At the optPBE-vdW level, lithium on the copper site in LaYPdCu (F$\bar{4}$3m) (sublattice concentration 1/8) (remark: doubtful: it includes the strain energy of another functional's geometry) shows a substitution energy of 0.49 eV. At the r2SCAN+rVV10+SOC level, antimony on the molybdenum site in W$_2$TiMoS$_8$ (P3m1) (sublattice concentration 1/4) shows a substitution energy of 5.55 eV. At the PET-OMat-S (machine-learned potential) level, P substituting for Se in Ag2Bi2O2SSe (P4mm) (1 in 4) (remark: doubtful: it includes the strain energy of another functional's geometry) shows a substitution energy of 1.53 eV. At the r²SCAN level, tin on the gallium site (site 2 of 2) in In$_2$Ga$_3$AlAs$_6$ (P$\bar{4}$m2) (sublattice concentration 1/6) shows a substitution energy of 1.46 eV. According to LDA, aluminum on the gallium site in Mg$_2$RuGa$_3$ (R$\bar{3}$m) (sublattice concentration 1/12) (remark: doubtful: it includes the strain energy of another functional's geometry) has a substitution energy of -0.06 eV. According to MACE-MPA-0 (machine-learned potential), iodine on the sulfur site in KNaS (Pnma) (sublattice concentration 1/8) has a substitution energy of 0.60 eV. At the r2SCAN+D3(BJ) level, bismuth on the tellurium site (site 2 of 3) in Ti$_2$Pt$_2$Se$_5$Te$_3$ (P3m1) (sublattice concentration 1/9) shows a substitution energy of 0.33 eV. At the r2SCAN+D3(BJ) level, copper on the mercury site (site 4 of 4) in Hg$_4$Zn$_3$Te$_7$ (Cm) (sublattice concentration 1/12) shows a substitution energy of 0.22 eV. According to PBEsol, zinc on the iridium site in D019 WIr$_3$ (P6$_3$/mmc) (sublattice concentration 1/18) has a substitution energy of 0.97 eV. According to BEEF-vdW, aluminum on the gallium site in CaPtPdGa$_2$ (I$\bar{4}$m2) (sublattice concentration 1/10) (remark: doubtful: it includes the strain energy of another functional's geometry) has a substitution energy of -0.21 eV. According to OFR2, titanium on the scandium site (4-fold site) in Sc$_2$CrC$_2$ (C2/m) (sublattice concentration 1/12) (remark: doubtful: it includes the strain energy of another functional's geometry) has a substitution energy of -0.17 eV. At the r²SCAN level, silver on the copper site (next to 2 Cu and 10 Pd) in Pd$_5$Cu$_3$ (Cmmm) (sublattice concentration 1/12) shows a substitution energy of 0.28 eV.